DFT-LDA predicts that ilmenite-type magnesium metagermanate (uniaxial [11-20] strain of -0.75%) (remark: doubtful) has a harmonic average of the effective mass of holes over crystal directions of 1.786 m_e.
DFT (PBEsol) predicts that GeSiN2O (space group Cc) (remark: doubtful) has a harmonic average of the effective mass of holes over crystal directions of 5.399 m_e.
r2SCAN meta-GGA gives ZnCd2MgTe4 (space group Pm, monoclinic) (external pressure of 3 GPa) a harmonic average of the effective mass of holes over crystal directions of 0.285 m_e.
DFT-LDA predicts that indium trifluoride (InF3) (space group Pm-3m, cubic) (under biaxial strain of -3% in the (110) plane) (remark: doubtful) has a harmonic average of the effective mass of holes over crystal directions of 2.033 m_e.
rev-vdW-DF2 predicts that Li2P3 (space group C2/m, monoclinic) has a harmonic average of the effective mass of holes over crystal directions of 0.776 m_e.
DFT (PBEsol) gives BSbO4 (space group I-4, tetragonal) (remark: doubtful) a harmonic average of the effective mass of holes over crystal directions of 3.204 m_e.
DFT (PBE) predicts that CsRbMnCl4 (space group I4mm) (spins ferromagnetic) has a harmonic average of the effective mass of holes over crystal directions of 0.659 m_e, a Hill-averaged shear modulus GH of 8.03 GPa, a Young's modulus (Voigt–Reuss–Hill average) of 20.95 GPa, a stiffness matrix element C11 of 32.36 GPa, a stiffness matrix element C12 of 9.63 GPa and a stiffness matrix element C13 of 11.28 GPa.
DFT (PBE) predicts that PbCaTiSnO6 (space group I-4) (remark: doubtful) has a harmonic average of the effective mass of holes over crystal directions of 1.554 m_e.
revPBE gives t-zirconium oxide (remark: doubtful) a harmonic average of the effective mass of holes over crystal directions of 1.539 m_e.
DFT (PBEsol) predicts that Cs2LiGaCl6 (space group P4/mmm) (on the lattice of Cs2LiGaBr6) has a harmonic average of the effective mass of holes over crystal directions of 1.900 m_e.
DFT (PBEsol) gives AlScSi2O7 (space group C2, monoclinic) (remark: doubtful) a harmonic average of the effective mass of holes over crystal directions of 2.748 m_e.
r2SCAN meta-GGA predicts that monoclinic NaOH (space group P21/m) (+2% biaxial strain in the (001) plane, other dimensions held) (remark: doubtful) has a harmonic average of the effective mass of holes over crystal directions of 1.526 m_e.
PBE+U predicts that lithium orthotitanate (Li4TiO4) (space group Cmcm, orthorhombic) (uniaxial [001] strain of -0.5%) (remark: doubtful) has a harmonic average of the effective mass of holes over crystal directions of 2.634 m_e.
r²SCAN+rVV10 predicts that ordered W0.75Mo0.25S2 (space group P-6m2, hexagonal) has a harmonic average of the effective mass of holes over crystal directions of 0.705 m_e, a Hill-averaged shear modulus GH of 42.32 GPa, a Young's modulus (Voigt–Reuss–Hill average) of 102.7 GPa, a stiffness matrix element C11 of 250.2 GPa and a stiffness matrix element C12 of 59.79 GPa.
DFT (PBEsol) predicts that low kalsilite (AlKSiO4) has a harmonic average of the effective mass of holes over crystal directions of 1.959 m_e.
r2SCAN meta-GGA gives PbSrTl2I6 (space group C2/m, monoclinic) (-4.5% (001) biaxial strain, out-of-plane dimension fixed) a harmonic average of the effective mass of holes over crystal directions of 1.108 m_e, a strain-induced change in total energy of 26.11 meV atom⁻¹ and a direction-averaged in-plane stress σip (positive for tension) of -2.374 GPa.
r2SCAN meta-GGA predicts that Y2TaNbO8 (space group P2) (at 12 GPa) has a harmonic average of the effective mass of holes over crystal directions of 1.836 m_e.
LDA (VWN) predicts that PtHfS4 (space group P2/m, monoclinic) has a harmonic average of the effective mass of holes over crystal directions of 0.559 m_e.
DFT (PBEsol) predicts that SnHf2SiO8 (space group Immm, orthorhombic) has a harmonic average of the effective mass of holes over crystal directions of 1.942 m_e.
mBJ predicts that W2AlLiO8 (space group P2, monoclinic) (remark: doubtful) has a harmonic average of the effective mass of holes over crystal directions of 3.040 m_e.
DFT (PBE) gives Ge4HfSnO8 (space group P2/m, monoclinic) (remark: doubtful) a harmonic average of the effective mass of holes over crystal directions of 0.946 m_e.
DFT-LDA gives 2H-tungsten(IV) telluride (remark: doubtful) a harmonic average of the effective mass of holes over crystal directions of 0.495 m_e.
GFN1-xTB (tight binding) gives ordered Ge0.625Si0.375 (space group R3m, rhombohedral) (uniaxial [0001] strain of +2.25%) (remark: doubtful: the gap is so narrow that the bands may be inverted) a harmonic average of the effective mass of holes over crystal directions of 0.137 m_e.
r2SCAN meta-GGA gives BST 50/50 (BaSrTi2O6) (space group P4/mmm, tetragonal) (under biaxial strain of +1.5% in the (001) plane) (remark: doubtful) a harmonic average of the effective mass of holes over crystal directions of 1.139 m_e.